| compound | space group | theory | remark | result |
|---|---|---|---|---|
| Cu15Si4 | I-43d | r²SCAN+rVV10//rev-vdW-DF2 | - | formation enthalpy at 298 K including harmonic vibrational contributions -0.090 eV atom⁻¹ |
| CdCl2-type NiI2 | R-3m | r²SCAN+rVV10//rev-vdW-DF2 | not checked against measurements; open d shells are described poorly without a U | Δ$_{f}$H at T = 298 K, harmonic, referenced to Ni(s) + I2(g) at p(I2) = 1 bar -0.610 eV atom⁻¹ |
| Co$_{2}$B | I4/mcm | optB88-vdW//rev-vdW-DF2 | not checked against measurements | formation enthalpy at 298 K including harmonic vibrational contributions -0.208 eV atom⁻¹ |
| Nb$_{3}$B$_{4}$ | Immm | r²SCAN+rVV10//rev-vdW-DF2 | not checked against measurements | formation enthalpy at 298 K including harmonic vibrational contributions -0.862 eV atom⁻¹ |